Calculated properties

AM05 predicts that VTiCN (P4/nmm) has a near-Fermi-level density of states (DOS, window half-width ≈ 0.2 eV) of 0.516 states/eV per atom.
HSE06 predicts that SrMnF₆ (R-3m) has a maximum site-projected spin moment of 2.650 μ_B.
PET-OMAD-S (machine-learned potential) predicts that Sr3Zn3Bi2AsH3 (R3) has a B_0 of 44 GPa.
HSE06 predicts that Cd3PbSe4 (Pm-3m) has a near-Fermi-level density of states (DOS, window half-width ≈ 0.4 eV) of 0.103 states/eV per atom, a G_Hill of 29.13 GPa, an isotropic Young's modulus in the Voigt–Reuss–Hill (VRH) scheme of 75.38 GPa, a frequency of the highest optical mode at Γ in the computed cell of 138.8 cm⁻¹, a Poisson's ratio (Voigt–Reuss–Hill average) of 0.294 and a longitudinal wave velocity of the polycrystalline aggregate of 3.708 km/s.
r2SCAN gives Mg₂InHf₃Ir₆ (Immm) a formation energy from the elements of -0.84 eV/atom.
r2SCAN gives CsBiS₂ (R3m) a formation energy from the elements of -0.89 eV/atom.
PET-MAD-S 1.6+D3(BJ) (machine-learned potential) predicts that NaZnCl₃ (Cmc2₁) has a G_Hill of 6.43 GPa, an isotropic Young's modulus in the Voigt–Reuss–Hill (VRH) scheme of 17.33 GPa and a Poisson's ratio (Voigt–Reuss–Hill average) of 0.348.
HSE06 gives CsRbTe (F-43m) a calculated E_gap of 2.58 eV.
r2SCAN gives Ba₂AuP (R-3m) a CBM effective mass of 0.32 m_e.
PBEsol predicts that BaSrZn₂Ge₂ (P-3m1) has a lowest q = 0 optical phonon frequency ν_opt (minus sign if imaginary) of 70.31 cm⁻¹.
HSE06 predicts that Y₂PdAg (Fm-3m) has a formation energy from the elements of -0.67 eV/atom.
PET-OMat-S (machine-learned potential) gives ScTaTiFe₃ (I4/mmm) an atomic volume of 14.1 Å3/atom.